Calculated properties

| Crystal | Symmetry | Case | Theory | Remark | Result |
|---|---|---|---|---|---|
| monoclinic PbCd3S4 | Pm | biaxially strained by +1.5% in the (001) plane | DFT-PBEsol | - | hole effective mass mh* harmonically averaged over directions 0.854 mₑ; strain energy 2.219 meV/atom; ⟨σ∥⟩ (tension positive) 0.941 GPa |
| C3H9Br2ITe | C2/c | - | DFT-PBEsol | doubtful | hole effective mass mh* harmonically averaged over directions 5.061 mₑ |